Compound, Space group, Case, Functional, Remark, Core-level Cd 3d binding-energy shift (relative to the perfect crystal) [eV], Initial-state part of the Cd 3d shift (relative to the perfect crystal) [eV], Final-state (screening) part of the Cd 3d shift (relative to the perfect crystal) [eV]
zinc-blende CdTe, F-43m, "F on Te's site, charge -1, atom: Cd with 1 Cd at 2.78 Å, 3 Te at 2.98 to 3.19 Å and 1 F at 3.16 Å, 2.1 Å from the defect", r2SCAN ΔSCF, "such values missed their lab check, which had only other elements", -0.62, -0.59, -0.03